Calculated properties

crystal & symmetry & system & functional & ionization energy [eV] \\
\hline
AsSeCl & P21/m & sheet, 2 layers & MGGAC & 6.46 \\
Ge$_4$S$_2$SeTe & P2$_1$/m, #11 & (010) surface, thickness t = 7.8 Å & HSE06 & 4.96 \\
SrPb$_2$F$_6$ & Immm, #71 & (100) surface, thickness t = 8.3 Å & r2SCAN+rVV10 & 6.48 \\
lead disulfide & Pnnm, #58 & (001) surface, thickness t = 10.9 Å & MS2 & 4.34 \\